Calculated properties

According to r2SCAN, Zr5Mn4Pt [P4/mmm] has a Fermi-level DOS projected onto Zr 4d orbitals (per eV per Zr atom) of 0.98, a Fermi-level DOS projected onto Mn 3d orbitals (per eV per Mn atom) of 1.01 and a Fermi-level DOS projected onto Pt 5d orbitals (per eV per Pt atom) of 0.27. At the r2SCAN level, V2MnFe [P4/mmm] shows a Fermi-level DOS projected onto V 3d orbitals (per eV per V atom) of 0.38, a Fermi-level DOS projected onto Mn 3d orbitals (per eV per Mn atom) of 0.22 and a Fermi-level DOS projected onto Fe 3d orbitals (per eV per Fe atom) of 0.24. At the r2SCAN level, ScPd5Ag2 [I4/mmm] shows a Fermi-level DOS projected onto Sc 3d orbitals (per eV per Sc atom) of 0.30, a Fermi-level DOS projected onto Pd 4d orbitals (per eV per Pd atom) of 0.35 and a Fermi-level DOS projected onto Ag 4d orbitals (per eV per Ag atom) of 0.055. According to r2SCAN, HfFe6Al6 [Immm] has a Fermi-level DOS projected onto Hf 5d orbitals (per eV per Hf atom) of 0.52, a Fermi-level DOS projected onto Fe 3d orbitals (per eV per Fe atom) of 0.60 and a Fermi-level DOS projected onto Al 3p orbitals (per eV per Al atom) of 0.15.